Simulation summary

With RPBE, we obtain for the (210) facet of NiTaSi (No. 62) (remark: on (210), next to Ni, Si and Ta) an energy of N2's fragments side by side in RPBE of -0.55 eV.
With RPBE, we obtain for the (103) facet of Al$_{5}$FeMn$_{4}$ (No. 123) (remark: on (103), next to Al and Mn) an energy of N2's fragments side by side in RPBE of -1.09 eV.
With RPBE, we obtain for the (110) surface of BeGeAs2 (I-42d) (remark: on (110), next to As, Be and Ge) an energy of N2's fragments side by side in RPBE of 0.63 eV.
With RPBE, we obtain for the (210) surface of CrNiP (Pnma) (remark: on (210), next to Cr and P) an energy of N2's fragments side by side in RPBE of 1.63 eV.
With RPBE, we obtain for the (114) facet of Al$_{3}$ZrSc$_{12}$ (No. 123) (remark: on (114), next to Sc and Zr) an energy of N2's fragments side by side in RPBE of -5.67 eV.
With RPBE, we obtain for the (001) facet of Al$_{5}$Fe$_{9}$La$_{6}$ (No. 140) (remark: on (001), next to Al and La) an energy of N2's fragments side by side in RPBE of -3.77 eV.
Calculations on the (10$\bar{1}$) facet of In$_{3}$AgNa$_{2}$ (No. 8) with RPBE (remark: on the second side of (10−1), next to In and Na) yield an energy of N2's fragments side by side in RPBE of 3.08 eV.
With RPBE, we obtain for the (110) surface of Mn3Si (Fm-3m) (remark: on (110), next to Mn and Si) an energy of N2's fragments side by side in RPBE of -1.07 eV.
Calculations on the (11$\bar{2}$0) facet of Ga$_{2}$Co$_{3}$Mn$_{3}$ (No. 160) with RPBE (remark: on (11−20), next to Co, Ga and Mn) yield an energy of N2's fragments side by side in RPBE of -0.60 eV.
With RPBE, we obtain for the (110) surface of MnGa4 (Im-3m) (remark: on (110), next to Ga and Mn) an energy of N2's fragments side by side in RPBE of 1.40 eV.
With RPBE, we obtain for the (001) surface of CaMnC (P4/nmm) (remark: on (001), next to C and Ca) an energy of N2's fragments side by side in RPBE of -2.58 eV.
Calculations on the (10$\bar{1}$0) facet of SnZr$_{3}$N$_{2}$ (No. 194) with RPBE (remark: on (10−10), next to Zr) yield an energy of N2's fragments side by side in RPBE of -0.01 eV.
With RPBE, we obtain for the (113) facet of Ga$_{8}$CoSc$_{2}$ (No. 123) (remark: on (113), next to Ga and Sc) an energy of N2's fragments side by side in RPBE of 0.19 eV.
With RPBE, we obtain for the (010) surface of U2Tc (Cmmm) (remark: on (010), next to Tc and U) an energy of N2's fragments side by side in RPBE of -2.36 eV and a transition-state energy for splitting N2 in RPBE of -0.374 eV.
Calculations on an Er2FeGa8(001) slab (P4/mmm) with RPBE (remark: on the ErGa side of (001), next to Er and Ga) yield an energy of N2's fragments side by side in RPBE of -0.74 eV.
With RPBE, we obtain for the (0001) facet of Ni2In-type GaNiMn (remark: on (0001), next to Ga, Mn and Ni) an energy of N2's fragments side by side in RPBE of 1.48 eV.
With RPBE, we obtain for the (103) facet of Fe$_{2}$YB$_{2}$ (No. 139) (remark: on (103), next to B, Fe and Y) an energy of N2's fragments side by side in RPBE of -2.24 eV.
Calculations on the (01$\bar{1}$2) facet of ZnRh$_{3}$Sm$_{2}$ (No. 166) with RPBE (remark: on (01−12), next to Rh, Sm and Zn) yield an energy of N2's fragments side by side in RPBE of -0.41 eV.
Calculations on the (001) facet of LaCaGe$_{2}$ (No. 38) with RPBE (remark: on the La side of (001), next to Ca, Ge and La) yield an energy of N2's fragments side by side in RPBE of -0.36 eV.